compound, space group, method, remark, result
PtSnSe, "P2_13, No. 198", Boltzmann equation in r2SCAN+rVV10, -, "relative coherence contribution to the lattice thermal conductivity at 300 K (BTE, r2SCAN) 0.75 %; ratio of largest to smallest principal lattice thermal conductivity at 300 K from the phonon Boltzmann equation at the r²SCAN level 1.00; minimum over directions of the lattice thermal conductivity κl at 300 K from r2SCAN Boltzmann transport 11.99 W m-1 K-1; mean phonon Γ/ω at 300 K (r2SCAN BTE) 0.39 %; r2SCAN BTE lattice thermal conductivity at 300 K, averaged over x, y and z 11.99 W m-1 K-1; average κ_lat (r2SCAN+vdW, 300 K, grain size 20 nm) 2.453 W m-1 K-1"
Ti5Sn2C3, "R-3m, No. 166", "the Boltzmann equation for a metal (r2SCAN, scaled by Ziman's formula, with PBEsol's spin-orbit correction)", -, "Ziman resistivity ρe-ph at T = 77 K (r²SCAN plus SOC correction, if any) 1.41 μΩ·cm"
CrTiSbO6, "P4_2nm, No. 102", r2SCAN+U, -, cell volume per atom 11 A^3/atom
YZnAlGe2, "P3m1, No. 156", DFT (r2SCAN), -, "electron–phonon coupling constant times mean square phonon energy (r2SCAN, including any spin–orbit correction) 98 meV²; Allen-Dynes logarithmic average frequency ωln (r2SCAN, any SOC correction included) 16.5 meV; superconducting thermodynamic critical field Bc at T = 0 K 0 mT"
InGeS3, R-3, r2SCAN+rVV10, -, shear modulus 21 GPa; Young's modulus E 53 GPa
Sc7P3, P63mc, DFT (r2SCAN), -, theoretical band-gap energy 0.0 eV
MnRu3, "P6_3/mmc, No. 194", DFT (r2SCAN), -, compression modulus 235 GPa
X2-Sc2SiO5, "C2/c, No. 15", r2SCAN0, -, E_f -3.6 eV/atom
Sn2SiS6, "C2/c, No. 15", Boltzmann equation in r2SCAN+rVV10, -, "relative coherence contribution to the lattice thermal conductivity at 300 K (BTE, r2SCAN) 23.71 %; ratio of largest to smallest principal lattice thermal conductivity at 300 K from the phonon Boltzmann equation at the r²SCAN level 1.89; minimum over directions of the lattice thermal conductivity κl at 300 K from r2SCAN Boltzmann transport 0.60 W m-1 K-1; mean phonon Γ/ω at 300 K (r2SCAN BTE) 3.98 %; r2SCAN BTE lattice thermal conductivity at 300 K, averaged over x, y and z 0.82 W m-1 K-1"
Ti2CN, R-3m, "a calculation of the electrons' pair interaction (RPA screening on LDA's bands, with Morel-Anderson retardation)", -, renormalized Coulomb parameter μ* at a phonon frequency of 25 meV 0.09
Cd5Te4Se, R3m, r2SCAN+rVV10, -, magnetization M 0.0 μB/atom
ScPtZn, "Cmcm, No. 63", DFT (r2SCAN), -, crystal density 9.89 g/cm³; decomposition energy (negative if stable) -71 meV atom⁻¹; cohesive energy Ec 4.74 eV/atom; density of states at the Fermi level 0.45 per eV per atom
Mg3Al2Se6, "R3, No. 146", r2SCAN+rVV10, -, shear modulus 17 GPa; Young's modulus E 45 GPa
AcGaO3, "Pm-3m, No. 221", hybrid DFT (HSE06), -, theoretical band-gap energy 4.9 eV
Co3Al2Si (111), "P4/mmm, No. 123", DFT (r2SCAN), -, WF 4.6 eV
Ca11Al14O32 (100), "C2, No. 5", DFT (r2SCAN), may be polar, specific surface energy 1.4 J m⁻²